According to derived from r2SCAN and from AFQMC on cohesion (with the RPA's size correction), Be₂PN₃ (space group Cmc2₁) has a cohesive energy per unit volume (AFQMC) of 0.687 eV/Å³.
According to r2SCAN+U, ReCrO₄ (space group C2/m) has a mass per unit volume of 8.13 g/cm^3, an E_compound − E_competing phases of 0 meV/atom and a D(E_F) of 0.08 per eV per atom.